Simulation summary

Crystal	Symmetry	Theory	Remark	Result
Hf2Ti4AuSb	Pm	PET-OMat-S (machine-learned potential)	-	G_VRH 59.75 GPa; Hill-averaged Young's modulus 153.7 GPa; Voigt-Reuss-Hill Poisson ratio ν_VRH 0.286; polycrystalline P-wave velocity 4.536 km/s; transverse elastic wave velocity in the polycrystal 2.482 km/s; elastic Debye temperature θ_D 311.2 K
NbCrPt6	P4/mmm	MACE-MPA-0 (machine-learned potential)	-	G_VRH 98.26 GPa; Hill-averaged Young's modulus 259.6 GPa; C11 351.4 GPa; C12 186.9 GPa; C13 189.3 GPa; C33 340.2 GPa
Mg4La4CdHg3In4	P-43m	r²SCAN	doubtful: differences from other cells or methods may come from unequal k-meshes, smearings or other settings	G_VRH 14.03 GPa; Hill-averaged Young's modulus 38.63 GPa; C11 68.62 GPa; C12 43.96 GPa; C44 15.29 GPa
Ir2CuAl4	R-3m	SevenNet-0 (machine-learned potential)	-	G_VRH 25.87 GPa; Hill-averaged Young's modulus 73.96 GPa; C11 228.7 GPa; C12 164.4 GPa; C13 146.7 GPa; C33 203.0 GPa
Ti3Ir3Ge2Si	P-62m	PET-OMat-S (machine-learned potential)	-	G_VRH 80.45 GPa; Hill-averaged Young's modulus 212.2 GPa; C11 327.4 GPa; C12 141.5 GPa; C13 143.5 GPa; C33 257.3 GPa
HfTiZr2O2	P1	MACE-MPA-0 (machine-learned potential)	-	G_VRH 73.08 GPa; Hill-averaged Young's modulus 193.0 GPa; frequency of the highest optical mode at Γ in the computed cell 387.8 1/cm; energy relative to the Pm ordering with 46% unlike pairs 2.557 meV per atom; Voigt-Reuss-Hill Poisson ratio ν_VRH 0.321; polycrystalline P-wave velocity 5.835 km/s
BaZnGe2O6	R-3	PBEsol	-	G_VRH 46.88 GPa; Hill-averaged Young's modulus 122.8 GPa; C11 243.4 GPa; C12 86.93 GPa; C13 34.18 GPa
InGa3PAs2Sb	P1	PET-OMAD-S (machine-learned potential)	-	G_VRH 32.24 GPa; Hill-averaged Young's modulus 81.93 GPa; Voigt-Reuss-Hill Poisson ratio ν_VRH 0.270; empirical Vickers hardness estimate 4.869 GPa; polycrystalline P-wave velocity 4.406 km/s; transverse elastic wave velocity in the polycrystal 2.472 km/s
Hf2Zr2S7Se	P3m1	MACE-MPA-0+D3(BJ) (machine-learned potential)	-	G_VRH 23.99 GPa; Hill-averaged Young's modulus 60.68 GPa; C11 147.6 GPa; C12 30.13 GPa; C13 12.00 GPa; C33 46.88 GPa
MnFe3Al4	P4/mmm	r2SCAN+rVV10	-	G_VRH 98.44 GPa; Hill-averaged Young's modulus 241.3 GPa; C11 259.9 GPa; C12 91.66 GPa; C13 104.6 GPa; C33 202.7 GPa
MgCd3S3Te	P3m1	PET-OMat-S (machine-learned potential)	-	G_VRH 16.16 GPa; Hill-averaged Young's modulus 43.45 GPa; C11 69.20 GPa; C12 37.80 GPa; C13 31.92 GPa; C33 77.28 GPa
BaYAs	I4/mmm	PET-MAD-S 1.6 (machine-learned potential)	-	G_VRH 23.04 GPa; Hill-averaged Young's modulus 58.48 GPa; C11 71.16 GPa; C12 28.92 GPa; C13 24.81 GPa; C33 80.92 GPa